First-principles data

* α-cristobalite SiO2(101) with 4.9 single silanols per nm², reaction O-SiH3* + glycol → O-SiH2(OCH2CH2OH)* + H2 (co-reactant's ligand exchange; following O-H* + SiH3(NiPr2) → O-SiH3* + HNiPr2; the grafted Si is bonded to one O of the surface), 1.63 nm² cell: transition-state theory on rev-vdW-DF2//r2SCAN+rVV10 (remark: r2SCAN+rVV10 missed its lab check on barriers; a higher saddle may lie on the way) log10(kf/s⁻¹) at 300 °C starting from the adsorbed pre-reaction complex 1.0, log10(kf/s⁻¹) at 400 °C starting from the adsorbed pre-reaction complex 2.6